| formula | functional | energy referenced to the starting point [eV] |
|---|---|---|
| Si: the Si(001) surface with 2 C and 1 O added, structure 45a3dc | PBEsol | -1.57 |